DFT results

[r2SCAN meta-GGA] TbTiVN₄ (space group P1̄, No. 2): E_form = -1.5 eV per atom
[r2SCAN+rVV10] Sb₂SiS₆ (space group P3̄1c, No. 163): E_form = -0.3 eV per atom
[r2SCAN meta-GGA] LaMnNiSi₂ (space group P4/nmm, No. 129): E_form = -0.7 eV per atom
[r2SCANh] double perovskite barium indium tantalate: E_form = -3.0 eV per atom
[r2SCAN+U+rVV10] Li₇CdMn₆Se₇Br₇ (space group P3, No. 143): E_form = -1.3 eV per atom
[r2SCAN meta-GGA] MgNb₂N₄ (space group P4₁22, No. 91): E_form = -1.1 eV per atom
[r2SCAN meta-GGA] BaZn₄O₅ (space group C2, No. 5): E_form = -1.8 eV per atom
[r2SCAN meta-GGA] Pa₂TcGa (space group Fm3̄m, No. 225): E_form = -0.1 eV per atom
[r2SCAN+rVV10] Si2CO2 (space group P21): E_form = -1.9 eV per atom
[r2SCAN meta-GGA] Al₃C (space group P2₁/c, No. 14): E_form = -0.1 eV per atom
[r2SCAN meta-GGA] BaRu2O5 (space group R3m): E_form = -1.7 eV per atom
[r2SCAN+rVV10] YCuNiS₄ (space group Cm, No. 8): E_form = -1.0 eV per atom
[r2SCAN meta-GGA] YCoRu (space group Imma, No. 74): E_form = -0.2 eV per atom
[r2SCAN meta-GGA] Sc₃N₂ (space group P3̄m1, No. 164), spin-paired calculation: E_form = -1.7 eV per atom
[r2SCAN+rVV10] YS2 (space group P21/c): E_form = -2.0 eV per atom
[r2SCAN meta-GGA] NbInSn (space group P4/mbm, No. 127): E_form = 0.0 eV per atom
[r2SCAN+rVV10] LaRuSi (space group P4/nmm, No. 129): E_form = -0.8 eV per atom
[r2SCAN+U] LaMnAlO₄ (space group P1, No. 1): E_form = -3.2 eV per atom
[HSE06+D3] (C₂H₅ON)(As₄O₆) (space group C2, No. 5): E_form = -0.8 eV per atom
[HSE06+D3] HfWO₅ (space group P1̄, No. 2): E_form = -2.7 eV per atom
[r2SCAN+U+rVV10] NiZrSnO₆ (space group P2₁2₁2, No. 18): E_form = -2.1 eV per atom
[r2SCAN+U] CaAgCoF6 (space group P21/c): E_form = -2.6 eV per atom
[r2SCAN meta-GGA] CuAl3O6 (space group P21/c): E_form = -2.6 eV per atom
[r2SCAN meta-GGA] Zn₃InSi (space group Amm2, No. 38), spin-paired calculation: E_form = 0.1 eV per atom